{"compound": "hafnium zirconium tin oxide Hf6ZrSnO16", "space_group": "#38", "method": "r2SCAN", "density [g cm⁻³]": 9.590, "mean nearest-neighbour (NN) spacing [angstrom]": 2.036, "cell parameter a [angstrom]": 7.079, "unit cell dimension b [angstrom]": 7.208, "lattice constant c [angstrom]": 10.43, "avg. distance from Zr to its 4 NNs [angstrom]": 2.040}
{"compound": "CdCu2S3SnTe", "space_group": "#8", "method": "PBEsol", "density [g cm⁻³]": 5.319, "mean nearest-neighbour (NN) spacing [angstrom]": 2.372, "avg. distance from Te to its 4 NNs [angstrom]": 2.655, "avg. distance from S to its 4 NNs [angstrom]": 2.401}